TiNbMo2N4 (space group #164), keeping the HfNbMo2N4 lattice by PBEsol (remark: doubtful: the average over energy may be far from the value at the Fermi level itself, and can even change the other way) → density of states within about 0.4 eV of the Fermi energy 0.555 states/eV per atom